{"compound": "MnIrSi", "space_group": "Pnma", "system": "on the lattice of MnCoSi", "method": "PBE", "magnetization M [μB/atom]": 0.82}
{"compound": "tetragonal MnFe2PdNi8", "space_group": "No. 99", "method": "PBE", "magnetization M [μB/atom]": 1.20}